Calculated properties

- orthorhombic RuTi2 (space group Cmcm, orthorhombic), (110) surface plane, 8.9 Å thick film: GGA-PBEsol specific surface energy 2.7 J/m²
- TiMo3Ga2C2 (space group P3m1), (11-20) surface, 7.6 Å film: LDA (remark: doubtful: it includes the strain energy of another functional's geometry) specific surface energy 2.8 J/m²
- orthorhombic La4GeP2 (space group Cmcm, orthorhombic), (010) surface plane, 13.7 Å thick film: HSE (remark: doubtful: it includes the strain energy of another functional's geometry) specific surface energy 1.1 J/m²
- tetragonal AlCuIrRu (space group P4mm, tetragonal), (110) surface plane, 6.1 Å thick film: HISS+SOC (remark: doubtful: it includes the strain energy of another functional's geometry) specific surface energy 2.4 J/m²
- tetragonal PdV (space group P4/nmm, tetragonal), (001) surface plane, 17.8 Å thick film: optB86b-vdW (remark: doubtful: it includes the strain energy of another functional's geometry) specific surface energy 1.9 J/m²
- cubic AlOsMoLi (space group F-43m, cubic), (110) surface plane, 4.3 Å thick film: vdW-DF-cx (remark: doubtful: it includes the strain energy of another functional's geometry) specific surface energy 2.5 J/m²
- Mg5Zn (space group P-6m2), (11-20) surface, 6.3 Å film: GGA-PBEsol specific surface energy 0.8 J/m²
- monoclinic La4CSe3 (space group P2/c, monoclinic), (110) surface plane, 10.7 Å thick film: r2SCAN+D3(BJ) (remark: doubtful: it includes the strain energy of another functional's geometry) specific surface energy 1.0 J/m²
- cubic LiPF6 (space group Fm-3m, cubic), (110) surface plane, 12.9 Å thick film: r²SCAN specific surface energy 0.2 J/m²
- monoclinic Bi2Mn2Ca (space group P2_1/m, monoclinic), (010) surface plane, 4.0 Å thick film: LDA (remark: not the ground state; doubtful: it includes the strain energy of another functional's geometry) specific surface energy 0.9 J/m²
- tetragonal Co4Fe (space group I4/m, tetragonal), (100) surface plane, 9.4 Å thick film: WC (remark: doubtful: it includes the strain energy of another functional's geometry) specific surface energy 3.1 J/m²
- hexagonal Ni3Nb (space group P6_3/mmc, hexagonal), (0001) surface plane, 4.3 Å thick film: r2SCAN+rVV10 specific surface energy 2.5 J/m²
- HfNi3Ge2 (space group P63/mmc), (10-10) surface, 10.5 Å film: GGA-PBEsol specific surface energy 1.9 J/m²
- orthorhombic In3Te (space group Pnma, orthorhombic), (001) surface plane, 9.7 Å thick film: HSE (remark: doubtful: it includes the strain energy of another functional's geometry) specific surface energy 0.2 J/m²
- hexagonal LaH3O3 (space group P63/m), (0001) surface, 9.5 Å film: BLYP (remark: doubtful: it includes the strain energy of another functional's geometry) specific surface energy 0.5 J/m²
- Ag5Cu4 (space group P-3m1), (10-10) surface, 9.6 Å film: r2SCAN+SOC (remark: doubtful: it includes the strain energy of another functional's geometry) specific surface energy 1.0 J/m²
- C14 CeOs2 (space group P63/mmc), (10-10) surface, 4.6 Å film: r²SCAN specific surface energy 2.1 J/m²
- tetragonal InRh5Ta4 (space group P4/mmm, tetragonal), (110) surface plane, 8.1 Å thick film: GGA-PBEsol specific surface energy 2.5 J/m²
- monoclinic Ag6Au2Mn (space group C2/m, monoclinic), (001) surface plane, 18.1 Å thick film: r²SCAN specific surface energy 1.0 J/m²
- orthorhombic Pt5Rh (space group Cmmm, orthorhombic), (100) surface plane, 3.9 Å thick film: r²SCAN specific surface energy 2.1 J/m²
- hexagonal GaCu3Au3 (space group P6_3/m, hexagonal), (0001) surface plane, 6.7 Å thick film: vdW-DF3-opt1 (remark: doubtful: it includes the strain energy of another functional's geometry) specific surface energy 1.2 J/m²
- Au3GaSn (space group P21/m), (010) surface, 6.3 Å film: GGA-PBEsol specific surface energy 0.8 J/m²
- Rb2Co2NiS4 (space group Fmmm), (110) surface, 4.9 Å film: SevenNet-l3i5 (machine-learned potential) specific surface energy 0.6 J/m²
- tetragonal Mo2V (space group I4/mmm, tetragonal), (001) surface plane, 13.8 Å thick film: rev-vdW-DF2 (remark: doubtful: it includes the strain energy of another functional's geometry) specific surface energy 3.8 J/m²